First-principles data

compound  space group  method  lattice constant a [Å]  lattice constant b [Å]  lattice constant c [Å]
MgZr<sub>4</sub>Se<sub>8</sub>  No. 12  DFT-r2SCAN  13.02  7.547  9.172